First-principles data

r²SCAN shifted to the HSE06 gap gives Sr2La2O5 [Cmce] a n∞ of 2.00, an electronic part of the relative permittivity (εel) of 3.98, a refractive index at 589 nm of 2.03, a Δn (long-wavelength limit) of 0.033, an optical anisotropy Δn (589 nm) of 0.038 and an Abbe number of 38.

r²SCAN shifted to the HSE06 gap predicts that zinc-blende AlP [F-43m] has a n∞ of 2.71, an electronic part of the relative permittivity (εel) of 7.36, a refractive index at 589 nm of 2.90, a direct absorption edge (α = 1 μm⁻¹) of 4.21 eV, a calculated E_onset − Eg of 1.92 eV and a direct absorption edge (α = 10 μm⁻¹) of 4.33 eV. As measured, it has a refractive index of 3 (zincblende, 300 K) and an electronic permittivity of 7.4 (cubic).

r²SCAN with spin–orbit coupling gives monoclinic K2AsS3 [C2/m] a r2SCAN+SOC band gap of 2.34 eV.

DFT (r2SCAN) gives monoclinic Au4CuPd [C2/m] a formation enthalpy of -0.04 eV/atom.

DFT (r2SCAN) predicts that tetragonal PdNi2V [I4/mmm] has a mean V Bader volume of 9.4 Å^3, a mean Ni Bader volume of 11.8 Å^3 and a mean Pd Bader volume of 15.4 Å^3.

DFT (r2SCAN) predicts that monoclinic Hf2ON2 [P2/c] has an E_above_hull of 96 meV/atom, a cohesion energy of 7.40 eV/atom, a crystal density of 10.66 g cm⁻³ and a formation energy per atom including spin-orbit coupling of -2.370 eV/atom.

DFT (r2SCAN) gives monoclinic MgCu2F8 [P2_1/c] a copper electric field gradient (Vzz) of -26.1 ×10²¹ V/m², an asymmetry parameter of the electric field gradient at Cu of 0.04, an unsigned quadrupole coupling constant (QCC) of Cu of 139 MHz, a highest Cu NQR frequency of 69.4 MHz, a magnesium electric field gradient (Vzz) of -0.63 ×10²¹ V/m² and an asymmetry parameter of the electric field gradient at Mg of 0.05.

r²SCAN+rVV10 predicts that rhombohedral NbRb3PoSe3 [R3m] has a me* in the ab plane of 1.7 m₀ and an electron effective mass me* along the c direction of 0.98 m₀.